Simulation summary

formula	space group	case	method	remark	result
CuAu2Sn4	P-1	-	SOGGA	-	density of states within about 0.4 eV of the Fermi level 0.370 states/eV per atom
MgCu2Se2(11-20) surface	R-3m	t_film = 11.7 Å	HSEsol	-	calculated smallest direct gap 1.527 eV
NbWIr6	P-6m2	neutral hydrogen at an interstitial site, 24-atom supercell	SG4	-	density of states within about 0.4 eV of the Fermi level 0.465 states/eV per atom
Ba2CuSi2O7	C2/c	neutral Ar interstitial, 24-atom cell, from the pure elements	optPBE-vdW	doubtful: it includes the strain energy of another functional's geometry	formation energy 2.22 eV
In8Sn3	C2/m	-	r2SCAN+D3(BJ)-ATM	-	calculated band gap 0.00 eV
LuAlNb2O8	P1	Ti substituting for Nb (6-fold site), 1 in 6	HSE06	-	lattice constant a 3.833 Å; lattice constant b 6.669 Å; lattice constant c 6.736 Å; mean distance from the doped site to its 6 nearest neighbours 2.008 Å; change in volume per atom -0.623 %
ScTiCu4GaAl	P4/mmm	neutral aluminum monovacancy, 32-atom supercell	EV93	-	density of states within about 0.4 eV of the Fermi level 0.387 states/eV per atom
SiSbTe3	R-3	-	HSE06+D3(BJ)	-	median energy of the optical transitions 2.952 eV
Ta2NbW3Mo6(001) surface	Immm	t_film = 20.1 Å	r2SCAN	-	work function 4.60 eV
TaWMo2Ge4Si4	Imm2	-	r2SCAN	-	volume 14.5 Å³/atom
Ti6C5(110) surface	C2/m	t_film = 13.1 Å	r2SCAN	-	surface energy 2.92 J/m2
RbAuS2(100) surface	Cmcm	t_film = 8.5 Å	PET-OMAD-S (machine-learned potential)	-	surface energy 0.17 J/m2
TeSe2	C2	two-dimensional crystal, 2 layers thick	r2SCAN+D3(BJ)	-	electron affinity 3.82 eV
ordered In0.8Al0.2As	Cm	neutral aluminum antisite on the indium site (site 1 of 2), 30-atom cell, chemical potentials of the pure elements	r2SCAN	-	formation energy -0.42 eV
B20 NiSi	P2_13	bismuth on the silicon site, 1 in every 16 substituted	r2SCAN	-	substitution energy 3.19 eV
ordered Sn0.0625Ge0.1875Si0.75	P1	neutral germanium monovacancy (site 1 of 3), 48-atom supercell	LDA	-	calculated gap between filled and empty levels 0.000 eV